formula	symmetry	case	method	average volume per atom [Å³/atom]
Cd4HgSe2Te3	R3m	+3.6% [11-20] uniaxial strain	r2SCAN	33.0
LiMoPO	Pmma	-1.2% biaxial strain in the (100) plane	PBEsol	13.8
Ba2TlSbO6	Fm-3m	-	PBEsol	14.8
FePTe	P21/c	-	PET-OMat-S (machine-learned potential)	16.7